Computed values

P-3m1 CaMg2N2(10-11) on P63/mmc SrAgP(10-12) was studied in r2SCAN+rVV10 with HSE06 band edges, where its valence band offset ΔE_v (positive if lower in SrAgP) equals -1.40 eV and its conduction band offset ΔE_c (positive if lower in SrAgP) equals 0.96 eV.

Within r2SCAN+rVV10 with HSE06 band edges, the HfS₂(0001)/SrTa₂O₆(101) heterojunction is found to have a valence band offset ΔE_v (positive if lower in SrTa₂O₆) of 1.52 eV and a conduction band offset ΔE_c (positive if lower in SrTa₂O₆) of -1.44 eV.

Cmcm SnSe(010) on F-43m GaP(110) was studied in r2SCAN+rVV10 with HSE06 band edges, where its valence band offset ΔE_v (positive if lower in GaP) equals 1.09 eV and its conduction band offset ΔE_c (positive if lower in GaP) equals -0.63 eV.

Within r2SCAN+rVV10, the InAs(100)/cubic CuI(100) heterojunction, fit 2 (remark: not checked against measurements) is found to have a valence band offset ΔE_v (positive if lower in CuI) of -0.79 eV and a conduction band offset ΔE_c (positive if lower in CuI) of -2.29 eV.

Within r2SCAN+rVV10 with HSE06 band edges, P63/mmc BN(0001) on Fm-3m NiO(100) is found to have a valence band offset ΔE_v (positive if lower in NiO) of -0.95 eV and a conduction band offset ΔE_c (positive if lower in NiO) of -0.06 eV.

Within r2SCAN+rVV10 with HSE06 band edges, the TeO₂(100)/LiOH(001) heterojunction is found to have a valence band offset ΔE_v (positive if lower in LiOH) of 0.82 eV and a conduction band offset ΔE_c (positive if lower in LiOH) of -1.24 eV.

the Na₄OI₂(001)/K₂PtCl₄(001) heterojunction was studied in r2SCAN+rVV10 with HSE06 band edges, where its valence band offset ΔE_v (positive if lower in K₂PtCl₄) equals -0.71 eV and its conduction band offset ΔE_c (positive if lower in K₂PtCl₄) equals -0.06 eV.

the ZnRh₂O₄(100)/Si(100) heterojunction was studied in r2SCAN+rVV10 with HSE06 band edges, where its valence band offset ΔE_v (positive if lower in Si) equals -1.47 eV and its conduction band offset ΔE_c (positive if lower in Si) equals 0.35 eV.

the YFeO₃(100)/ZnTiO₃(101̄4) heterojunction was studied in r2SCAN+rVV10 with HSE06 band edges, where its valence band offset ΔE_v (positive if lower in ZnTiO₃) equals 0.77 eV and its conduction band offset ΔE_c (positive if lower in ZnTiO₃) equals -0.36 eV.

the Na₂PtO₂(010)/RbCaF₃(100) heterojunction was studied in r2SCAN+rVV10 with HSE06 band edges, where its valence band offset ΔE_v (positive if lower in RbCaF₃) equals 4.34 eV and its conduction band offset ΔE_c (positive if lower in RbCaF₃) equals -1.18 eV.

Within r2SCAN+rVV10 with HSE06 band edges, Fm-3m TbN(100) on F-43m NbFeSb(110) (remark: 4f levels left out) is found to have a valence band offset ΔE_v (positive if lower in NbFeSb) of -0.51 eV and a conduction band offset ΔE_c (positive if lower in NbFeSb) of -1.04 eV.

Within r2SCAN+rVV10 with dielectric-dependent hybrid r2SCAN band edges, the BeTe(110)/AlGaAs₂(112) [zincblende (110)] heterojunction, fit 4 (remark: this method missed its lab check) is found to have a valence band offset ΔE_v (positive if lower in AlGaAs₂) of -0.16 eV and a conduction band offset ΔE_c (positive if lower in AlGaAs₂) of 0.71 eV.